Calculated properties

r²SCAN predicts that monoclinic AcAlTe2 [#11] has an average distance from Al to the nearest atom of 2.689 angstrom.